Computed values

| crystal | symmetry | system | theory | formation energy [eV] |
|---|---|---|---|---|
| CaAg<sub>4</sub>P<sub>2</sub> | #65 | point defect Ca<sub>i</sub><sup>×</sup>, vs. pure elements, 35 atoms/cell | DFT (PBEsol) | 2.45 |